GaP (gallium phosphide) (space group No. 216), Ga recoil, single 27.1 eV recoil along [-1 0.15 0.55] in a 144-atom cell at 0 K, 4-fold P coordination, launched 46° from the vector to a bonded neighbour, initial line of flight passing 1.1 Å from the P atom 4.4 Å ahead / RPBE on r2SCAN geometries (remark: not checked against measurements; may depend on the cell's size, as an interstitial ended nearer an image of its vacancy; run without spin, though a magnetic state lies lower) / stored defect energy after relaxation 6.56 eV